{"compound": "CaTi3O(PO4)3", "space_group": "P2_1/m, #11", "method": "r2SCAN+U", "log moment slope with log volume": 0.17, "hydrostatic bulk modulus [GPa]": 80.8}
{"compound": "potassium lithium nickel bromide K2LiNiBr6", "space_group": "R-3m, #166", "method": "r2SCAN+U+rVV10", "net moment [μB/atom]": 0.0}